First-principles data

compound, space group, system, functional, remark, result
wurtzite AlN, P63mc, "O on N's site, net spin 1 μB at charge 0 and 0 μB at charge -1", DD-r2SCAN, one charge is never the lowest (negative U); such values missed their lab check, "relaxation energy in charge state 0, from the equilibrium geometry of charge state -1 1.56 eV; relaxation energy in charge state -1, from the equilibrium geometry of charge state 0 1.44 eV"
amorphous In-Ga mixed oxide with a molar In-to-Ga ratio of 1:5, -, "O atom (neighbours Ga at 1.90 Å (which has 4 O), Ga at 1.93 Å (4 O), Ga at 1.97 Å (4 O); 1.5 Å from the defect) at an O vacancy (charge +2; the missing O was bonded to 3 Ga; nearest metals Ga at 1.4 Å, Ga at 2.2 Å, Ga at 2.4 Å, Ga at 3.4 Å and Ga at 3.5 Å), broadening width 1 eV, energies corrected to reproduce the experimental peak in ZnO", r2SCAN with a full core hole, not checked against measurements; a learned potential made the glass; the structure isn't a minimum in HSE06; includes a lasting rearrangement of the glass, "peak absorption cross section at the oxygen K edge (1st peak out of 3) 1.33 Mb; absolute height of the 2nd of 3 peaks in the oxygen K-edge absorption spectrum 0.90 Mb; σ_peak (O K-edge XAS, peak 3 of 3) 0.38 Mb"
"As-for-Si substitution at a Si dangling bond whose Si is back-bonded to two C and one N, near the nitrided SiO2/4H-SiC(11-20) interface", -, 0.7 Å into the 4H-SiC from interface 2, HSE06, one site in one model, "total spin moment in charge state 0 0.00 Bohr magnetons; shortest interatomic distance from the As atom to a bonded neighbour, N, charge state 0 1.920 Å; IAO charge on the arsenic atom (q = 0) 0.72 e"
AlHCl2 adsorbed on Al/Cu-terminated θ-CuAl2(101), -, -, detailed balance with unit sticking on r2SCAN+rVV10//rev-vdW-DF2, the same calculation in rev-vdW-DF2 missed its lab check on binding energies, log10 of the desorption rate constant in s⁻¹ at 200 °C 0.5; log10 of the desorption rate constant in s⁻¹ at 300 °C 3.3; log10 of the desorption rate constant in s⁻¹ at 400 °C 5.3